Simulation summary

[DFT (LDA)] hcp Sn (P63/mmc): average DOS within approximately ±0.4 eV of the Fermi level = 0.566 states/eV per atom
[revPBE] TaNbC2 (P-6): average DOS within approximately ±0.4 eV of the Fermi level = 0.547 states/eV per atom
[MS2] Mo3Hf3C2N4 (P3m1): average DOS within approximately ±0.4 eV of the Fermi level = 0.417 states/eV per atom
[DFT-PBEsol] MnCdSe2 (R-3m), biaxial ε∥ = +2.4%, (0001) plane: average DOS within approximately ±0.4 eV of the Fermi level = 0.159 states/eV per atom, largest local magnetic moment (spin contribution) = 4.224 μB, E_strained − E_unstrained = 6.986 meV atom⁻¹, direction-averaged in-plane stress σip (positive for tension) = 2.372 GPa